Calculated properties

* trigonal discandium carbide (Sc₂C) (space group P-3m1), (10-10)-oriented surface, 5.7-Å-thick slab: HSE06 (remark: doubtful: it includes the strain energy of another functional's geometry) specific surface energy 1.6 J m-2
* CaAuIn2 (space group Cmcm), (110) surface, 8.4 Å film: r2SCAN specific surface energy 0.9 J m-2